| formula | system | theory | remark | result |
|---|---|---|---|---|
| M-phase (P21/c) ZrO2 (010) film with 6 layers of metal ions and vacuum on both sides | 2 H2O adsorbed on each surface per 27 Å² cell | HSE06 on r2SCAN+rVV10 geometries | not checked against measurements | relative energy ΔE taking the bulk m-phase (P21/c) and isolated H2O at 0 K as zero -21.6 meV per cation |
| a free-standing (001) film of 6 cation layers cut from monoclinic (P21/c) HfO2 | with 4 H2O taken up on each face per 26 Å² cell | r2SCAN+rVV10 | not checked against measurements | relative energy ΔE taking the bulk m-phase (P21/c) and isolated H2O at 0 K as zero -285.4 meV per cation |
| freestanding Hf0.5Zr0.5O2 membrane with (211) faces and 5 cation layers, derived from the antipolar orthorhombic Pbca polymorph | 10.0 x 5.2 x 5.1 Å reference cell for hkl, interleaved Hf and Zr planes, top and bottom surfaces each with 8 H2O adsorbed per 90 Å² cell | r2SCAN+rVV10 | not checked against measurements | relative energy ΔE taking the bulk m-phase (P21/c) and isolated H2O at 0 K as zero -46.6 meV per cation; bulk energy of the parent phase with respect to monoclinic P21/c bulk 21.6 meV per cation |